{"compound": "wurtzite AlN with Ca on 16.7% of the cation sites and Ta on 8.33% of the cation sites", "system": "stress-free, one quasi-random Al36Ca8Ta4N48 cell, uniform polarization reversal through the layered hexagonal structure", "method": "r²SCAN+rVV10", "remark": "this method missed its lab check; real films switch at far lower fields", "intrinsic switching field from the maximum slope of the energy path, forward [MV/cm]": 25.4, "intrinsic switching field from the maximum slope of the energy path, backward [MV/cm]": 22.8}
{"compound": "Al,F-codoped polar orthorhombic ZrO2 (Pca2₁) with Al on 6.25% of cation sites and F on 3.12% of anion sites", "system": "zero external stress, single Zr30Al2O62F2 SQS cell, concerted ferroelectric switching by O migration across the cation layers via Pbcm", "method": "r²SCAN", "remark": "the same calculation in r2SCAN+rVV10 missed its lab check; real films switch at far lower fields", "intrinsic switching field from the maximum slope of the energy path, forward [MV/cm]": 14.0, "intrinsic switching field from the maximum slope of the energy path, backward [MV/cm]": 12.2}
{"compound": "polar orthorhombic (Pca21) Hf0.5Zr0.5O2 with In on 12.5% of the cation sites and Nb on 12.5% of the cation sites", "system": "zero stress, single Hf12Zr12In4Nb4O64 SQS, homogeneous polarization switching via the tetragonal phase", "method": "LDA", "remark": "the same calculation in r2SCAN+rVV10 missed its lab check; real films switch at far lower fields", "intrinsic switching field from the maximum slope of the energy path, forward [MV/cm]": 10.9, "intrinsic switching field from the maximum slope of the energy path, backward [MV/cm]": 13.0}
{"compound": "noncentrosymmetric orthorhombic Pca2₁ polymorph of HfO2", "system": "(011) thin film, +3% biaxial misfit strain, collective polarization reversal with the roles of the polar and spacer layers interchanged", "method": "r²SCAN", "remark": "the same calculation in r2SCAN+rVV10 missed its lab check; real films switch at far lower fields", "intrinsic switching field from the maximum slope of the energy path, forward [MV/cm]": 5.9, "intrinsic switching field from the maximum slope of the energy path, backward [MV/cm]": 5.9}
{"compound": "polar orthorhombic (Pca21) Hf0.5Zr0.5O2 with Al on 6.25% of the cation sites and Ta on 6.25% of the cation sites", "system": "zero external stress, single Hf14Zr14Al2Ta2O64 SQS cell, concerted ferroelectric switching by O migration across the cation layers via Pbcm", "method": "r²SCAN+rVV10", "remark": "this method missed its lab check; real films switch at far lower fields", "intrinsic switching field from the maximum slope of the energy path, forward [MV/cm]": 14.8, "intrinsic switching field from the maximum slope of the energy path, backward [MV/cm]": 15.8}
{"compound": "magnesium- and tantalum-codoped wurtzite AlN, with 25% and 12.5% of cation sites occupied, respectively", "system": "(0001) film, -1% biaxial strain, Al30Mg12Ta6N48 SQS cell, homogeneous polarization switching via the h-BN-like structure", "method": "LDA", "remark": "the same calculation in r2SCAN+rVV10 missed its lab check; real films switch at far lower fields", "intrinsic switching field from the maximum slope of the energy path, forward [MV/cm]": 24.4, "intrinsic switching field from the maximum slope of the energy path, backward [MV/cm]": 22.9}
{"compound": "magnesium- and zirconium-codoped wurtzite AlN, with 16.7% and 16.7% of cation sites occupied, respectively", "system": "zero stress, single Al32Mg8Zr8N48 SQS, homogeneous polarization switching via the nonpolar h-BN-like phase", "method": "PBEsol", "remark": "the same calculation in r2SCAN+rVV10 missed its lab check; real films switch at far lower fields", "intrinsic switching field from the maximum slope of the energy path, forward [MV/cm]": 12.2, "intrinsic switching field from the maximum slope of the energy path, backward [MV/cm]": 11.8}
{"compound": "wz-AlN with a cation-site B concentration of 4.17%", "system": "(0001) film, +3% biaxial strain, Al46B2N48 SQS cell, homogeneous polarization switching via the h-BN-like structure", "method": "r²SCAN+rVV10", "remark": "this method missed its lab check; real films switch at far lower fields", "intrinsic switching field from the maximum slope of the energy path, forward [MV/cm]": 25.8, "intrinsic switching field from the maximum slope of the energy path, backward [MV/cm]": 25.9}
{"compound": "V,N-codoped polar orthorhombic HfO2 (Pca2₁) with V on 3.12% of cation sites and N on 1.56% of anion sites", "system": "zero stress, single Hf31VO63N SQS, homogeneous polarization switching via the tetragonal phase", "method": "LDA", "remark": "the same calculation in r2SCAN+rVV10 missed its lab check; the tetragonal structure is distorted; real films switch at far lower fields", "intrinsic switching field from the maximum slope of the energy path, forward [MV/cm]": 21.9, "intrinsic switching field from the maximum slope of the energy path, backward [MV/cm]": 22.7}
{"compound": "polar orthorhombic (Pca21) Hf0.5Zr0.5O2 with Gd on 6.25% of the cation sites and compensating vacancies on 1.56% of the O sites", "system": "(111) film, -2% biaxial strain, Hf15Zr15Gd2O63 SQS cell, homogeneous polarization switching via Pbcm with O crossing the cation planes", "method": "LDA", "remark": "the same calculation in r2SCAN+rVV10 missed its lab check; real films switch at far lower fields", "intrinsic switching field from the maximum slope of the energy path, forward [MV/cm]": 15.9, "intrinsic switching field from the maximum slope of the energy path, backward [MV/cm]": 14.9}
{"compound": "polar orthorhombic (Pca21) ZrO2 with Ba on 3.12% of the cation sites and compensating vacancies on 1.56% of the O sites", "system": "(001) film, +2% biaxial strain, Zr31BaO63 SQS cell, homogeneous polarization switching via Pbcm with O crossing the cation planes", "method": "r²SCAN+rVV10", "remark": "this method missed its lab check; real films switch at far lower fields", "intrinsic switching field from the maximum slope of the energy path, forward [MV/cm]": 13.9, "intrinsic switching field from the maximum slope of the energy path, backward [MV/cm]": 13.9}
{"compound": "wurtzite Al0.67Sc0.33N with Mg on 12.5% of the cation sites and compensating vacancies on 4.17% of the N sites", "system": "zero stress, single Al26Sc16Mg6N46 SQS, homogeneous polarization switching via the nonpolar h-BN-like phase", "method": "r²SCAN+rVV10", "remark": "this method missed its lab check; probably an upper bound; real films switch at far lower fields", "intrinsic switching field from the maximum slope of the energy path, forward [MV/cm]": 7.3, "intrinsic switching field from the maximum slope of the energy path, backward [MV/cm]": 3.2}
{"compound": "wurtzite Al0.67Sc0.33N with La on 8.33% of the cation sites", "system": "stress-free, one quasi-random Al28Sc16La4N48 cell, uniform polarization reversal through the layered hexagonal structure", "method": "r²SCAN", "remark": "the same calculation in r2SCAN+rVV10 missed its lab check; real films switch at far lower fields", "intrinsic switching field from the maximum slope of the energy path, forward [MV/cm]": 20.6, "intrinsic switching field from the maximum slope of the energy path, backward [MV/cm]": 21.7}
{"compound": "wurtzite-type AlN with scandium on 33.3% of the cation sites, filling adjoining basal planes sequentially", "system": "σ = 0, Al32Sc16N48 cell, uniform +P → layered hexagonal → −P switching", "method": "r²SCAN", "remark": "the same calculation in r2SCAN+rVV10 missed its lab check; real films switch at far lower fields", "intrinsic switching field from the maximum slope of the energy path, forward [MV/cm]": 18.1, "intrinsic switching field from the maximum slope of the energy path, backward [MV/cm]": 18.7}
{"compound": "wz-ZnO with a cation-site Cd concentration of 16.7%", "system": "zero stress, single Zn40Cd8O48 SQS, homogeneous polarization switching via the nonpolar h-BN-like phase", "method": "LDA", "remark": "the same calculation in r2SCAN+rVV10 missed its lab check; real films switch at far lower fields", "intrinsic switching field from the maximum slope of the energy path, forward [MV/cm]": 18.5, "intrinsic switching field from the maximum slope of the energy path, backward [MV/cm]": 18.7}
{"compound": "polar orthorhombic (Pca21) ZrO2 with Sb on 6.25% of the cation sites and compensating vacancies on 1.56% of the O sites", "system": "mechanically free, single SQS configuration Zr30Sb2O63, uniform polarization flip, spacer layers turn polar and polar layers turn into spacers", "method": "r²SCAN", "remark": "the same calculation in r2SCAN+rVV10 missed its lab check; real films switch at far lower fields", "intrinsic switching field from the maximum slope of the energy path, forward [MV/cm]": 11.0, "intrinsic switching field from the maximum slope of the energy path, backward [MV/cm]": 8.4}
{"compound": "wz-Al0.67Sc0.33N with a cation-site Y concentration of 8.33%", "system": "(0001) film, -1% biaxial strain, Al28Sc16Y4N48 SQS cell, homogeneous polarization switching via the h-BN-like structure", "method": "LDA", "remark": "the same calculation in r2SCAN+rVV10 missed its lab check; real films switch at far lower fields", "intrinsic switching field from the maximum slope of the energy path, forward [MV/cm]": 22.6, "intrinsic switching field from the maximum slope of the energy path, backward [MV/cm]": 22.8}
{"compound": "polar orthorhombic (Pca21) HfO2 with Ca on 3.12% of the cation sites and compensating vacancies on 1.56% of the O sites", "system": "(111) layer under equibiaxial strain of +1%, one Hf31CaO63 special quasi-random cell, domain-wall-free switching with interchange of spacer and polar sublayers", "method": "PBEsol", "remark": "the same calculation in r2SCAN+rVV10 missed its lab check; another path to the same state is lower; real films switch at far lower fields", "intrinsic switching field from the maximum slope of the energy path, forward [MV/cm]": 14.8, "intrinsic switching field from the maximum slope of the energy path, backward [MV/cm]": 13.7}
{"compound": "polar orthorhombic (Pca21) ZrO2 with La on 6.25% of the cation sites, Ce on 3.12% of the cation sites and compensating vacancies on 1.56% of the O sites", "system": "stress-free, one quasi-random Zr29La2CeO63 cell, uniform polarization reversal through the tetragonal structure", "method": "r²SCAN+rVV10", "remark": "this method missed its lab check; real films switch at far lower fields", "intrinsic switching field from the maximum slope of the energy path, forward [MV/cm]": 7.1, "intrinsic switching field from the maximum slope of the energy path, backward [MV/cm]": 4.6}
{"compound": "wz-Al0.67Sc0.33N with a cation-site La concentration of 8.33%", "system": "(0001) film, +1% biaxial strain, Al28Sc16La4N48 SQS cell, homogeneous polarization switching via the h-BN-like structure", "method": "r²SCAN", "remark": "the same calculation in r2SCAN+rVV10 missed its lab check; real films switch at far lower fields", "intrinsic switching field from the maximum slope of the energy path, forward [MV/cm]": 23.1, "intrinsic switching field from the maximum slope of the energy path, backward [MV/cm]": 23.7}
{"compound": "wz-ZnO with a cation-site Mg concentration of 33.3%", "system": "(0001) film, +2% biaxial strain, Zn32Mg16O48 SQS cell, homogeneous polarization switching via the h-BN-like structure", "method": "PBEsol", "remark": "the same calculation in r2SCAN+rVV10 missed its lab check; real films switch at far lower fields", "intrinsic switching field from the maximum slope of the energy path, forward [MV/cm]": 14.3, "intrinsic switching field from the maximum slope of the energy path, backward [MV/cm]": 14.3}
{"compound": "Y,F-codoped polar orthorhombic ZrO2 (Pca2₁) with Y on 3.12% of cation sites and F on 1.56% of anion sites", "system": "zero external stress, single Zr31YO63F SQS cell, concerted ferroelectric switching by O migration across the cation layers via Pbcm", "method": "r²SCAN", "remark": "the same calculation in r2SCAN+rVV10 missed its lab check; real films switch at far lower fields", "intrinsic switching field from the maximum slope of the energy path, forward [MV/cm]": 14.4, "intrinsic switching field from the maximum slope of the energy path, backward [MV/cm]": 14.5}
{"compound": "wurtzite Al0.75Sc0.25N co-doped with Zn on 8.33% of cation sites and O on 8.33% of anion sites", "system": "zero stress, single Al32Sc12Zn4N44O4 SQS, homogeneous polarization switching via the nonpolar h-BN-like phase", "method": "r²SCAN", "remark": "the same calculation in r2SCAN+rVV10 missed its lab check; real films switch at far lower fields", "intrinsic switching field from the maximum slope of the energy path, forward [MV/cm]": 18.7, "intrinsic switching field from the maximum slope of the energy path, backward [MV/cm]": 17.5}
{"compound": "polar orthorhombic (Pca21) Hf0.5Zr0.5O2 with Mg on 3.12% of the cation sites and compensating vacancies on 1.56% of the O sites", "system": "(001) film, +2% biaxial strain, Zr16Hf15MgO63 SQS cell, homogeneous polarization switching via Pbcm with O crossing the cation planes", "method": "PBEsol", "remark": "the same calculation in r2SCAN+rVV10 missed its lab check; real films switch at far lower fields", "intrinsic switching field from the maximum slope of the energy path, forward [MV/cm]": 15.4, "intrinsic switching field from the maximum slope of the energy path, backward [MV/cm]": 15.4}
{"compound": "magnesium- and silicon-codoped wurtzite GaN, with 12.5% and 12.5% of cation sites occupied, respectively", "system": "zero stress, single Ga36Mg6Si6N48 SQS, homogeneous polarization switching via the nonpolar h-BN-like phase", "method": "LDA", "remark": "the same calculation in r2SCAN+rVV10 missed its lab check; real films switch at far lower fields", "intrinsic switching field from the maximum slope of the energy path, forward [MV/cm]": 41.8, "intrinsic switching field from the maximum slope of the energy path, backward [MV/cm]": 41.7}
{"compound": "polar orthorhombic (Pca21) HfO2 with Ba on 3.12% of the cation sites and compensating vacancies on 1.56% of the O sites", "system": "(111) layer under equibiaxial strain of -1%, one Hf31BaO63 special quasi-random cell, domain-wall-free switching with interchange of spacer and polar sublayers", "method": "LDA", "remark": "the same calculation in r2SCAN+rVV10 missed its lab check; the saddle didn't fully converge; real films switch at far lower fields", "intrinsic switching field from the maximum slope of the energy path, forward [MV/cm]": 14.8, "intrinsic switching field from the maximum slope of the energy path, backward [MV/cm]": 11.1}
{"compound": "HfO2:Ce in the polar orthorhombic phase at 6.25% cation substitution, the dopants filling adjacent (010) cation planes in turn", "system": "σ = 0, Hf30Ce2O64 cell, uniform +P → tetragonal → −P switching", "method": "PBEsol", "remark": "the same calculation in r2SCAN+rVV10 missed its lab check; real films switch at far lower fields", "intrinsic switching field from the maximum slope of the energy path, forward [MV/cm]": 16.4, "intrinsic switching field from the maximum slope of the energy path, backward [MV/cm]": 16.5}
{"compound": "tellurium-doped Hf0.5Zr0.5O2 in the polar Pca2_1 phase, Te on 12.5% of cation sites", "system": "zero stress, single Hf14Zr14Te4O64 SQS, homogeneous polarization switching via the tetragonal phase", "method": "PBEsol", "remark": "the same calculation in r2SCAN+rVV10 missed its lab check; the tetragonal structure is distorted; real films switch at far lower fields", "intrinsic switching field from the maximum slope of the energy path, forward [MV/cm]": 24.2, "intrinsic switching field from the maximum slope of the energy path, backward [MV/cm]": 28.9}
{"compound": "polar orthorhombic (Pca21) Hf0.5Zr0.5O2 with Al on 6.25% of the cation sites, Sc on 6.25% of the cation sites and compensating vacancies on 3.12% of the O sites", "system": "stress-free, one quasi-random Hf14Zr14Al2Sc2O62 cell, uniform polarization reversal with oxygen crossing the cation planes, through Pbcm", "method": "LDA", "remark": "the same calculation in r2SCAN+rVV10 missed its lab check; a more distorted form of the stress-free polar phase is lower; real films switch at far lower fields", "intrinsic switching field from the maximum slope of the energy path, forward [MV/cm]": 15.9, "intrinsic switching field from the maximum slope of the energy path, backward [MV/cm]": 15.6}
{"compound": "polar orthorhombic (Pca21) Hf0.5Zr0.5O2 with Ga on 6.25% of the cation sites and compensating vacancies on 1.56% of the O sites", "system": "(001) layer under equibiaxial strain of -2%, one Hf15Zr15Ga2O63 special quasi-random cell, domain-wall-free switching with interchange of spacer and polar sublayers", "method": "r²SCAN+rVV10", "remark": "this method missed its lab check; real films switch at far lower fields", "intrinsic switching field from the maximum slope of the energy path, forward [MV/cm]": 9.0, "intrinsic switching field from the maximum slope of the energy path, backward [MV/cm]": 7.0}
{"compound": "zinc- and titanium-codoped wurtzite AlN, with 8.33% and 8.33% of cation sites occupied, respectively", "system": "zero stress, single Al40Zn4Ti4N48 SQS, homogeneous polarization switching via the nonpolar h-BN-like phase", "method": "PBEsol", "remark": "the same calculation in r2SCAN+rVV10 missed its lab check; real films switch at far lower fields", "intrinsic switching field from the maximum slope of the energy path, forward [MV/cm]": 20.8, "intrinsic switching field from the maximum slope of the energy path, backward [MV/cm]": 20.0}
{"compound": "polar orthorhombic (Pca21) ZrO2 with Sc on 6.25% of the cation sites and compensating vacancies on 1.56% of the O sites", "system": "(111) film at +3% biaxial strain, one quasi-random Zr30Sc2O63 cell, uniform polarization reversal through the tetragonal structure", "method": "LDA", "remark": "the same calculation in r2SCAN+rVV10 missed its lab check; the polar phase is strongly distorted; probably an upper bound; the tetragonal structure is distorted; real films switch at far lower fields", "intrinsic switching field from the maximum slope of the energy path, forward [MV/cm]": 9.3, "intrinsic switching field from the maximum slope of the energy path, backward [MV/cm]": 7.3}